With revPBE0, we obtain for MgHg3Te4 (P-43m) (remark: doubtful: it includes the strain energy of another functional's geometry) an energy of mixing from HgTe and MgTe in the F-43m structure of 6.307 meV/atom.
Calculations on MgHgTe2 (P-4m2) with LAK (remark: doubtful: it includes the strain energy of another functional's geometry) yield an energy of mixing from HgTe and MgTe in the F-43m structure of 10.56 meV/atom.